Computed values

Task: estimate the GGA-PBEsol result for the point defect Co_Ir in Cu3Au-type NbIr₃ (4.17% Co-doped).
Answer: electronic density of states near the Fermi level (within about 0.4 eV) 0.469 states/eV per atom

Task: estimate the HSE result for the point defect Ag_Al in gamma titanium monoaluminide (1 out of 16).
Answer: substitution energy 1.2 eV